Simulation summary

When Cu2Ga3InO6 [C2/m] is calculated with r2SCAN+D3(BJ)-ATM (remark: doubtful: the cell and its end members may not have kept one structure), the alloy formation enthalpy from the R-3m parent compounds CuGaO2 and InGaO2 is 97.61 meV atom⁻¹.